First-principles data

Formula & Symmetry & Case & Functional & Remark & Photon energy at α = 1 × 10⁴ cm⁻¹ including spin-orbit coupling (SOC) [eV] \\
\hline
BiSr$_4$AsO & I4mm & gap: HSE06, wavelength: 589, thickness: 500 & r2SCAN with spin-orbit coupling, by independent particles and with the shift to HSE06's gap, where absorption reaches 1 per μm & - & 1.38 \\
Nb$_6$Mg$_3$O$_{11}$ & P$\bar{3}$m1 & gap: G0W0, wavelength: 589, thickness: 500 & r2SCAN with spin-orbit coupling, by independent particles and with the shift to G0W0's gap, where absorption reaches 1 per μm & by direct transitions alone, 0.48 eV above the indirect gap & 1.65 \\